Calculated properties

C in No. 227, Mg_C, charge state +1, 3 unpaired electrons, free-carrier scattering neglected, defect concentration 1 × 10²⁰ cm⁻³, T = 300 K, RTA
functional: r²SCAN + T-matrix and Boltzmann transport
remark: this method missed its lab check on dopants that give free carriers; leaves out scattering by the defect's spin or reorientation
phonon frequency (below which 50% of the heat is carried): 8.9 THz
phonon mean free path (below which 50% of the heat is carried): 300 nm

cubic BAs, P_As, defect charge q = 0, n_def = 1 × 10^20 cm^-3, T = 300 K, RTA solution
functional: r²SCAN + T-matrix and Boltzmann transport
remark: this method missed its lab check
phonon frequency (below which 50% of the heat is carried): 3.9 THz
phonon mean free path (below which 50% of the heat is carried): 380 nm

β-SiC, Sc_C, charge state +1, off-site Sc (interstitial–vacancy-like), free-carrier scattering neglected, defect concentration 1×10²⁰ cm⁻³, 300 K, RTA
functional: PBEsol (partly with r²SCAN force constants) + T-matrix and Boltzmann transport
remark: the same calculation in r2SCAN missed its lab check on dopants that give free carriers; the defect's scattering is probably a little low; may not be converged in the phonon mesh; from a small supercell, whose images affect the defect strongly
phonon frequency (below which 50% of the heat is carried): 1.8 THz
phonon mean free path (below which 50% of the heat is carried): 2600 nm

zinc-blende GeSi, Pd_Ge, ordered crystal model, 1E20/cm3 uncharged defects, 300 K, relaxation-time approx.
functional: PBEsol (partly with r²SCAN force constants) + T-matrix and Boltzmann transport
remark: the same calculation in r2SCAN missed its lab check; rough, as its electronic state depends on the k-points; the real, disordered material conducts heat much less well; the force constants are rough
phonon frequency (below which 50% of the heat is carried): 2.6 THz
phonon mean free path (below which 50% of the heat is carried): 72 nm

AlN, Na_i, defects of charge +1 at 1×10²⁰ cm⁻³, 300 K, single-mode relaxation time approximation, no scattering by free electrons or holes
functional: r²SCAN + T-matrix and Boltzmann transport
remark: this method missed its lab check on dopants that give free carriers; the defect's scattering is probably a little low
phonon frequency (below which 50% of the heat is carried): 3.8 THz
phonon mean free path (below which 50% of the heat is carried): 550 nm

α-Al2O3 in R-3c, vacancy on O's site, neutral, 1e20 defects/cm³, 300 K, relaxation-time approximation
functional: PBEsol (partly with r²SCAN force constants) + T-matrix and Boltzmann transport
remark: the same calculation in r2SCAN missed its lab check; a lower structure may have been missed; this charge state may not be the stable one
phonon frequency (below which 50% of the heat is carried): 4.4 THz
phonon mean free path (below which 50% of the heat is carried): 50 nm

zinc-blende GaAs in F-43m, Sb on Ga's site, charge +2, no free-carrier scattering, 1e20 defects/cm³, 300 K, relaxation-time approximation
functional: r²SCAN + T-matrix and Boltzmann transport
remark: this method missed its lab check on dopants that give free carriers; the defect's scattering is probably a little low; the change in the bonds probably reaches beyond the atoms calculated
phonon frequency (below which 50% of the heat is carried): 1.6 THz
phonon mean free path (below which 50% of the heat is carried): 210 nm

Ge, Rh_Ge, defects of charge -1 at 1×10²⁰ cm⁻³, 300 K, single-mode relaxation time approximation, no scattering by free electrons or holes
functional: r²SCAN + T-matrix and Boltzmann transport
remark: this method missed its lab check on dopants that give free carriers; rough, as its electronic state depends on the k-points
phonon frequency (below which 50% of the heat is carried): 2.3 THz
phonon mean free path (below which 50% of the heat is carried): 68 nm

AlAs, P_Al, defect charge q = 0, n_def = 1 × 10^20 cm^-3, T = 300 K, RTA solution
functional: r²SCAN + T-matrix and Boltzmann transport
remark: this method missed its lab check
phonon frequency (below which 50% of the heat is carried): 2.7 THz
phonon mean free path (below which 50% of the heat is carried): 86 nm

bixbyite In2O3 in Ia-3, vacancy on O's site, neutral, 1e20 defects/cm³, 300 K, relaxation-time approximation
functional: HSE06 (partly with r²SCAN force constants) + T-matrix and Boltzmann transport
remark: the same calculation in r2SCAN missed its lab check; a lower structure may have been missed; this charge state may not be the stable one
phonon frequency (below which 50% of the heat is carried): 1.2 THz
phonon mean free path (below which 50% of the heat is carried): 180 nm

zinc-blende AlP in F-43m, vacancy on P's site, charge +1, no free-carrier scattering, 1e20 defects/cm³, 300 K, relaxation-time approximation
functional: r²SCAN + T-matrix and Boltzmann transport
remark: this method missed its lab check on dopants that give free carriers; the defect's scattering is probably a little low; a lower structure may have been missed; this charge state may not be the stable one; rough, as an atom is too loosely held to be harmonic
phonon frequency (below which 50% of the heat is carried): 3.1 THz
phonon mean free path (below which 50% of the heat is carried): 37 nm

ZnInGaO4 in No. 160, O vacancy, ordered structure, O site coordinated by 1 Zn and 3 In, neutral charge state, defect concentration 1×10²⁰ cm⁻³, 300 K, RTA
functional: r²SCAN + T-matrix and Boltzmann transport
remark: this method missed its lab check; the real, disordered material conducts heat much less well; a lower structure may have been missed; this charge state may not be the stable one
phonon frequency (below which 50% of the heat is carried): 1.3 THz
phonon mean free path (below which 50% of the heat is carried): 170 nm

monoclinic HfO2, As_Hf, defects of charge -1 at 1×10²⁰ cm⁻³, 300 K, single-mode relaxation time approximation, no scattering by free electrons or holes
functional: PBEsol (partly with r²SCAN force constants) + T-matrix and Boltzmann transport
remark: the same calculation in r2SCAN missed its lab check on dopants that give free carriers; the defect's scattering is probably a little low; the host's anharmonic force constants fit less well than usual
phonon frequency (below which 50% of the heat is carried): 2.2 THz
phonon mean free path (below which 50% of the heat is carried): 42 nm

Si, F_Si, neutral, 1 unpaired electron, F relaxed off the site, like an interstitial beside a vacancy, 1e20 defects/cm³, 300 K, relaxation-time approximation
functional: r²SCAN + T-matrix and Boltzmann transport
remark: this method missed its lab check; leaves out scattering by the defect's spin or reorientation; rough, as its spin state depends on the k-points; rough, as an atom is too loosely held to be harmonic
phonon frequency (below which 50% of the heat is carried): 1.2 THz
phonon mean free path (below which 50% of the heat is carried): 840 nm

cubic BP, Si_i, defect charge q = 0, n_def = 1 × 10^20 cm^-3, T = 300 K, RTA solution
functional: HSE06 (partly with r²SCAN force constants) + T-matrix and Boltzmann transport
remark: the same calculation in r2SCAN missed its lab check; from a small supercell, whose images affect the defect strongly
phonon frequency (below which 50% of the heat is carried): 2.9 THz
phonon mean free path (below which 50% of the heat is carried): 1100 nm

BN in F-43m, Zn on B's site, charge +1, 2 unpaired electrons, no free-carrier scattering, 1e20 defects/cm³, 300 K, relaxation-time approximation
functional: HSE06 (partly with r²SCAN force constants) + T-matrix and Boltzmann transport
remark: the same calculation in r2SCAN missed its lab check on dopants that give free carriers; the defect's scattering is probably a little low; leaves out scattering by the defect's spin or reorientation; rough, as its spin state depends on the k-points
phonon frequency (below which 50% of the heat is carried): 11 THz
phonon mean free path (below which 50% of the heat is carried): 90 nm

InN, RTA solution of the Boltzmann transport equation at 300 K
functional: HSE06 (partly with r²SCAN force constants) + Boltzmann transport (3- and 4-phonon and isotope scattering)
phonon frequency (below which 10% of the heat is carried): 0.76 THz
phonon frequency (below which 50% of the heat is carried): 2.7 THz
phonon frequency (below which 90% of the heat is carried): 4.9 THz

wurtzite BeO in P63mc, C on Be's site, charge -4, C relaxed off the site, like an interstitial beside a vacancy, no free-carrier scattering, 1e20 defects/cm³, 300 K, relaxation-time approximation
functional: PBEsol (partly with r²SCAN force constants) + T-matrix and Boltzmann transport
remark: the same calculation in r2SCAN missed its lab check on dopants that give free carriers; the defect's scattering is probably a little low
phonon frequency (below which 50% of the heat is carried): 6.9 THz
phonon mean free path (below which 50% of the heat is carried): 29 nm

rutile GeO2 in P42/mnm, Si on Ge's site, neutral, 1e20 defects/cm³, 300 K, relaxation-time approximation
functional: HSE06 (partly with r²SCAN force constants) + T-matrix and Boltzmann transport
remark: the same calculation in r2SCAN missed its lab check
phonon frequency (below which 50% of the heat is carried): 3.9 THz
phonon mean free path (below which 50% of the heat is carried): 75 nm

wurtzite GaN in P63mc, interstitial Si, charge +4, no free-carrier scattering, 1e20 defects/cm³, 300 K, relaxation-time approximation
functional: r²SCAN + T-matrix and Boltzmann transport
remark: this method missed its lab check on dopants that give free carriers; the defect's scattering is probably a little low
phonon frequency (below which 50% of the heat is carried): 1.5 THz
phonon mean free path (below which 50% of the heat is carried): 1500 nm

corundum-type Ga2O3, Na_Ga, defects of charge -2 at 1×10²⁰ cm⁻³, 300 K, single-mode relaxation time approximation, no scattering by free electrons or holes
functional: HSE06 (partly with r²SCAN force constants) + T-matrix and Boltzmann transport
remark: the same calculation in r2SCAN missed its lab check on dopants that give free carriers; the defect's scattering is probably a little low
phonon frequency (below which 50% of the heat is carried): 2.5 THz
phonon mean free path (below which 50% of the heat is carried): 60 nm

MgO, Au_Mg, charge state +1, 2 unpaired electrons, free-carrier scattering neglected, defect concentration 1 × 10²⁰ cm⁻³, T = 300 K, RTA
functional: HSE06 (partly with r²SCAN force constants) + T-matrix and Boltzmann transport
remark: the same calculation in r2SCAN missed its lab check on dopants that give free carriers; the defect's scattering is probably a little low; leaves out scattering by the defect's spin or reorientation
phonon frequency (below which 50% of the heat is carried): 7.1 THz
phonon mean free path (below which 50% of the heat is carried): 21 nm

beta-Si3N4, C_Si, defect charge -2, C in a relaxed off-site position, scattering by free carriers excluded, 1e20 defects per cm³, at 300 K within the RTA
functional: PBEsol (partly with r²SCAN force constants) + T-matrix and Boltzmann transport
remark: the same calculation in r2SCAN missed its lab check on dopants that give free carriers; the defect's scattering is probably a little low; this method makes the pure crystal's conductivity far too high
phonon frequency (below which 50% of the heat is carried): 3.4 THz
phonon mean free path (below which 50% of the heat is carried): 310 nm

ZnO, S_O, defect charge q = 0, n_def = 1 × 10^20 cm^-3, T = 300 K, RTA solution
functional: HSE06 (partly with r²SCAN force constants) + T-matrix and Boltzmann transport
remark: the same calculation in r2SCAN missed its lab check
phonon frequency (below which 50% of the heat is carried): 1.9 THz
phonon mean free path (below which 50% of the heat is carried): 190 nm

AlSb, Al vacancy, defects of charge -3 at 1×10²⁰ cm⁻³, 300 K, single-mode relaxation time approximation, no scattering by free electrons or holes
functional: r²SCAN + T-matrix and Boltzmann transport
remark: this method missed its lab check on dopants that give free carriers; the defect's scattering is probably a little low; the change in the bonds probably reaches beyond the atoms calculated; a lower structure may have been missed; this charge state may not be the stable one
phonon frequency (below which 50% of the heat is carried): 0.94 THz
phonon mean free path (below which 50% of the heat is carried): 490 nm

zinc-blende GaSb in F-43m, Sn on Ga's site, charge +1, no free-carrier scattering, 1e20 defects/cm³, 300 K, relaxation-time approximation
functional: r²SCAN + T-matrix and Boltzmann transport
remark: this method missed its lab check on dopants that give free carriers; the defect's scattering is probably a little low
phonon frequency (below which 50% of the heat is carried): 1.1 THz
phonon mean free path (below which 50% of the heat is carried): 560 nm

monoclinic ZrO2 in No. 14, Mg_Zr, defects of charge -2 at 1×10²⁰ cm⁻³, 300 K, single-mode relaxation time approximation, no scattering by free electrons or holes
functional: PBEsol (partly with r²SCAN force constants) + T-matrix and Boltzmann transport
remark: the same calculation in r2SCAN missed its lab check on dopants that give free carriers; the defect's scattering is probably a little low; the host's anharmonic force constants fit less well than usual
phonon frequency (below which 50% of the heat is carried): 2.7 THz
phonon mean free path (below which 50% of the heat is carried): 22 nm

InP, Zr_In, defects of charge +1 at 1×10²⁰ cm⁻³, 300 K, single-mode relaxation time approximation, no scattering by free electrons or holes
functional: r²SCAN + T-matrix and Boltzmann transport
remark: this method missed its lab check on dopants that give free carriers; the defect's scattering is probably a little low
phonon frequency (below which 50% of the heat is carried): 1.3 THz
phonon mean free path (below which 50% of the heat is carried): 340 nm